Simulation summary

With MACE-MPA-0 (machine-learned potential), we obtain for Ta2PbO6 in C2/m, monoclinic a G_VRH of 46.01 GPa, a Hill Young's modulus E_H of 120.2 GPa, a Poisson's ratio from the Hill-averaged bulk and shear moduli of 0.306, a speed of sound (longitudinal, polycrystalline) of 4.540 km s⁻¹, a S-wave velocity of the polycrystalline material of 2.401 km s⁻¹ and a θ_D from elastic constants of 321.3 K.
With DFT-LDA, we obtain for Cd2Al3ZnCa3 in P-62m, hexagonal a computed electronic band gap of 0.00 eV.